Within band alignment (HSE06, as a correction to r²SCAN), the Ca₂ErTaO₆(112̄0) surface [R3] (remark: a learned potential puts a cut that couldn't be used 0.35 J/m² lower; 4f levels left out) is found to have a HSE06 conduction band offset relative to GaAs of 2.78 eV, a HSE06 valence band offset (hole barrier) from GaAs of 2.25 eV and a HSE06 limiting barrier height from GaAs at the most stable surface of 2.25 eV.

the Ba₄Sr₄CaCd₃Mo₄O₂₄(113) surface [P1̄] (against: GaAs) was studied in band alignment (HSE06, as a correction to r²SCAN) (remark: about 1.7 eV more on a face of like energy), where its HSE06 conduction band offset relative to GaAs equals 0.85 eV.

Within band alignment (HSE06, as a correction to r²SCAN), the (11-2) surface of Lu2MgGeO6 [P21/c] (against: GaAs) is found to have a HSE06 conduction band offset relative to GaAs of 2.31 eV, a HSE06 valence band offset (hole barrier) from GaAs of 2.89 eV and a HSE06 limiting barrier height from GaAs at the most stable surface of 2.31 eV.

Within band alignment (HSE06, as a correction to r²SCAN+U), the (001) surface of CaYNiTaO6 [P21] (against: GaAs) (remark: from the mean of two faces 1.5 eV apart; about 1.6 eV less on a face of like energy) is found to have a HSE06 conduction band offset relative to GaAs of 3.03 eV.